{"formula": "F6LuNaRb2", "sg": "Fm-3m", "xc": "r²SCAN", "density ρ [g/cc]": 4.77, "ΔE vs. competing phases [meV atom⁻¹]": -32, "cohesive energy (E_coh) [eV atom⁻¹]": 4.79}
{"formula": "AlPbRh2", "sg": "P6_3/mmc", "xc": "r²SCAN", "K0 [GPa]": 141}